Q: What does r2SCAN+rVV10 give for a surface Ni atom (bonded to 4 Si, and to C and Al of the adsorbate; 0.3 Å above the adsorbate-free surface's top heavy atom) beside intact adsorbed AlMe2Cl on bare Pnma-NiSi(010) (shortest cell edge along b) (coverage 0.89 × 10¹⁴ cm⁻²) (remark: the thin slab distorts; the surface is metastable, as it has a lower form; at best metastable, as a reacted form is lower)?
A: The shortest Ni–Si bond is 2.26 Å, the distance from Ni to its farthest bonded Si neighbor is 2.37 Å, the substrate–adsorbate bond distance d(Ni–C) is 2.23 Å and the substrate–adsorbate bond distance d(Ni–Al) is 2.44 Å.